Q: What does r2SCAN give for Cu$_{2}$InGaTe$_{4}$ in I-4?
A: The D$_{calc}$ is 5.93 g/cm3, the ΔE vs. competing phases is 4 meV atom⁻¹ and the energy of cohesion is 3.11 eV per atom.

Task: estimate the r2SCAN result for ZnGa$_{2}$SnP$_{4}$ in I-42m.
Answer: D$_{calc}$ 4.34 g/cm3, ΔE vs. competing phases 6 meV atom⁻¹ and energy of cohesion 3.38 eV per atom

Task: estimate the r2SCAN+U result for CuV2O6 in P-1.
Answer: D$_{calc}$ 3.92 g/cm3

Task: estimate the r2SCAN+U+rVV10 result for Mg$_{4}$NiO$_{4}$(OH)$_{2}$ in R-3m.
Answer: D$_{calc}$ 3.78 g/cm3 and ΔE vs. competing phases 19 meV atom⁻¹

Q: What does r2SCAN+rVV10 give for Fe$_{3}$Pd$_{8}$ in C2/m?
A: The D$_{calc}$ is 10.87 g/cm3, the ΔE vs. competing phases is 7 meV atom⁻¹, the energy of cohesion is 4.73 eV per atom and the total density of states (TDOS) at E$_{F}$ is 0.49 per eV per atom.

Task: estimate the r2SCAN result for Tl$_{2}$CdTe$_{2}$ in C2/c (no spin).
Answer: D$_{calc}$ 7.17 g/cm3 and energy of cohesion 2.36 eV per atom

Q: What does r2SCAN+rVV10 give for Mg$_{2}$RhCu$_{3}$ in R-3m?
A: The D$_{calc}$ is 6.62 g/cm3, the ΔE vs. competing phases is 20 meV atom⁻¹, the energy of cohesion is 3.84 eV per atom and the total density of states (TDOS) at E$_{F}$ is 0.41 per eV per atom.

Q: What does r2SCAN give for Ga$_{10}$Si$_{2}$O$_{19}$ in Pm?
A: The D$_{calc}$ is 4.59 g/cm3, the ΔE vs. competing phases is 72 meV atom⁻¹ and the energy of cohesion is 5.15 eV per atom.